Calculated properties

Crystal, Functional, Remark, "Scatter (standard deviation) over sites of the occupied Kohn-Sham level of H, q = -1 [eV]"
hydrogen interstitial (H_i) in amorphous In-Al oxide with In:Al = 2:1, r²SCAN, a learned potential made the glass; probably too shallow; leaves out levels buried in the valence band, 0.18